DFT results

At the r2SCAN molecular dynamics level, one impact of a neutral 50 eV Ar atom on dimerized Si(100) (2×1) with a single F chemisorbed on every dimer atom (incidence normal to the surface, impact site 0.1 Å from the uppermost Si atom, passing 0.59 Å from F sitting 1.5 Å above the top and 0.10 Å from Si sitting at the top, target at 0 K, depths relative to the host's topmost atom, positive down) (remark: one trajectory, not a mean) shows a shortest projectile–atom distance in the 25.8 fs snapshot of 1.96 Å, a shortest projectile–atom distance in the 34.4 fs snapshot of 1.93 Å, a shortest projectile–atom distance in the 73.3 fs snapshot of 2.84 Å, a shortest projectile–atom distance in the 114.2 fs snapshot of 2.78 Å, a shortest projectile–atom distance in the 149.9 fs snapshot of 2.88 Å and a shortest projectile–atom distance in the 203.9 fs snapshot of 3.39 Å. According to r2SCAN molecular dynamics, one impact of a neutral 50 eV Ar atom on α-quartz SiO$_{2}$(0001) with 9.7 geminal silanols per nm² after 9.7 OH per nm² were exchanged for Cl (incidence normal to the surface, impact site 0.1 Å from the uppermost Si atom, passing 1.31 Å from Cl sitting 1.5 Å above the top and 0.10 Å from Si sitting at the top, target at 0 K, depths relative to the host's topmost atom, positive down) (remark: one trajectory, not a mean) has a shortest projectile–atom distance in the 0.8 fs snapshot of 3.66 Å, a shortest projectile–atom distance in the 5 fs snapshot of 3.06 Å, a shortest projectile–atom distance in the 9.2 fs snapshot of 2.50 Å, a shortest projectile–atom distance in the 13.4 fs snapshot of 2.01 Å, a shortest projectile–atom distance in the 17.8 fs snapshot of 1.74 Å and a shortest projectile–atom distance in the 23.7 fs snapshot of 1.80 Å. At the r2SCAN molecular dynamics level, one impact of a neutral 35 eV Ar atom on (111) face of copper, initially clean, with 9.1 Cl per nm² added (normally incident, offset 0.1 Å from the centre of the widest interatomic gap at the top, straight-line path 0.09 Å from one Cu 0.5 Å below the top and 1.39 Å from a second Cu 2.5 Å below the top, T$_{s}$ = 0 K, depth positive into the host from its highest atom, negative above) (remark: one trajectory, not a mean) shows a shortest projectile–atom distance in the 38.1 fs snapshot of 2.70 Å, a shortest projectile–atom distance in the 54.5 fs snapshot of 3.01 Å, a shortest projectile–atom distance in the 69.4 fs snapshot of 3.08 Å, a shortest projectile–atom distance in the 84.1 fs snapshot of 3.33 Å, a shortest projectile–atom distance in the 98.6 fs snapshot of 3.67 Å and a shortest projectile–atom distance in the 113.1 fs snapshot of 4.08 Å. According to r2SCAN molecular dynamics, one impact of a neutral 50 eV Ar atom on bare TiN(100) (incident along the normal, aimed at a point 0.1 Å from the highest Ti atom, on a line that passes 0.10 Å from Ti 0.2 Å below the top and 0.10 Å from N 2.2 Å below the top, slab at 0 K, depths below the host's highest atom, negative above it) (remark: one trajectory, not a mean) has a shortest projectile–atom distance in the 30.2 fs snapshot of 2.17 Å, a shortest projectile–atom distance in the 46.9 fs snapshot of 2.87 Å, a shortest projectile–atom distance in the 61.9 fs snapshot of 3.06 Å, a shortest projectile–atom distance in the 75.8 fs snapshot of 3.31 Å, a shortest projectile–atom distance in the 90.8 fs snapshot of 3.95 Å and a shortest projectile–atom distance in the 106.1 fs snapshot of 4.64 Å. At the r2SCAN molecular dynamics level, one impact of a neutral 50 eV Ar atom on hydroxylated monoclinic HfO2(-111), with 2.3 terminal OH and 2.3 bridging OH per nm², after 4.6 exchanges per nm² of OH for F (incident along the normal, aimed at a point 0.1 Å from the highest Hf atom, on a line that passes 1.88 Å from F 0.6 Å above the top and 0.10 Å from Hf 0.4 Å below the top, slab at 0 K, depths below the host's highest atom, negative above it) (remark: the pseudopotentials make the closest collision's repulsion too high; one trajectory, not a mean) shows a shortest projectile–atom distance in the 0.8 fs snapshot of 3.94 Å, a shortest projectile–atom distance in the 5 fs snapshot of 3.39 Å, a shortest projectile–atom distance in the 9.2 fs snapshot of 2.87 Å, a shortest projectile–atom distance in the 13.4 fs snapshot of 2.42 Å, a shortest projectile–atom distance in the 17.7 fs snapshot of 1.80 Å and a shortest projectile–atom distance in the 22.7 fs snapshot of 1.37 Å. At the r2SCAN molecular dynamics level, one impact of a neutral 25 eV Ne atom on Si0.5Ge0.5(100)-(2×1), with one Cl on each dimer atom (incident along the normal, aimed at a point 0.1 Å from the highest Si atom, on a line that passes 0.64 Å from Cl 1.9 Å above the top and 0.10 Å from Si at the top, slab at 0 K, depths below the host's highest atom, negative above it) (remark: one trajectory, not a mean) shows a shortest projectile–atom distance in the 29.4 fs snapshot of 2.27 Å, a shortest projectile–atom distance in the 38.6 fs snapshot of 1.74 Å, a shortest projectile–atom distance in the 64.1 fs snapshot of 2.88 Å, a shortest projectile–atom distance in the 87.1 fs snapshot of 2.53 Å, a shortest projectile–atom distance in the 99 fs snapshot of 2.69 Å and a shortest projectile–atom distance in the 122.6 fs snapshot of 3.45 Å.